First-principles data

ε-iron(III) oxide-hydroxide (Pmn21, No. 31), element: Fe by r2SCAN+U+V (U and V by linear response) -> r2SCAN+U+V max. site moment 3.94 μB